melt-quenched amorphous InGaZnO4 (quench rate 270 K/ps), O atom (bonded to 1 In, 1 Ga and 2 Zn; 3.57 Å from the defect) at an O vacancy (charge +2; the missing O was bonded to 1 In, 1 Ga and 2 Zn; nearest metals Zn at 1.6 Å, In at 2.3 Å, Zn at 2.3 Å, Ga at 2.7 Å and In at 3.4 Å) by r2SCAN (remark: such values missed their lab check; a learned potential made the glass) -> ¹⁷O C_Q 3.55 MHz, quadrupolar asymmetry 0.63